Calculated properties

compound  symmetry  case  method  remark  result  expt.
trigonal MgZn$_{2}$O$_{3}$  #156  biaxial ε$_{∥}$ = +1.2%, (0001) plane  GGA-PBEsol  -  mean atomic volume 12.0 Å3/atom  -
PbZnSe$_{2}$  -  sheet, biaxial in-plane strain ε = +3%  DFT-LDA  doubtful  IP 6.26 eV  -
tetragonal PtNi$_{3}$Al$_{4}$  #123  biaxial ε$_{∥}$ = +1%, (100) plane  GGA-PBE  -  mean atomic volume 12.9 Å3/atom  -
hexagonal nickel(II) sulfide  -  -1% strain applied along the [1$\bar{1}$00] axis  GGA-PBE  -  average DOS within approximately ±0.2 eV of the Fermi level 0.619 states/eV per atom  -
Ca2ZrTiO6  P4/mmm  -  GGA-PBE  doubtful  electron effective mass 0.67 m₀  -
ErGa2  P6/mmm  -1% biaxial strain in the (10-10) plane  GGA-PBEsol  -  average DOS within approximately ±0.2 eV of the Fermi level 1.785 states/eV per atom; average electron speed at the Fermi level 1.629 10⁵ m/s; spin polarization around the Fermi energy -73.54 %; largest on-site spin moment 2.490 μB; E$_{strain}$ 1.742 meV atom⁻¹; mean in-plane stress σ$_{∥}$ (positive = tensile) -1.474 GPa  -
monoclinic InBAl$_{2}$Sb$_{4}$  #6  -  DFT-LDA  doubtful; without LO-TO splitting  highest-frequency Γ mode without LO–TO splitting 522 cm⁻¹  -
NaO  P42/mmc  -  GGA-PBE  doubtful: it includes the strain energy of another functional's geometry  enthalpy of formation -0.64 eV atom⁻¹  Na2O2 (hexagonal, P-62m): formation enthalpy -513.2 kJ/mol (298 K)